Calculated properties

1. rock salt AgF in Fm-3m, No. 225, -2.4% uniaxial strain along [001]: LDA calculated band gap 0.00 eV; vs expt.: unstrained AgF (rocksalt, Fm-3m): band gap = 2.8 eV (indirect)